First-principles data

| Compound | Symmetry | Method | Remark | Directionally averaged hole effective mass (harmonic mean) [m_e] |
|---|---|---|---|---|
| BrClH6K4Pd2 | Imm2 | TM | doubtful | 1.065 |
| CdISb | P2_1/m | r2SCAN+D3(BJ) | - | 0.228 |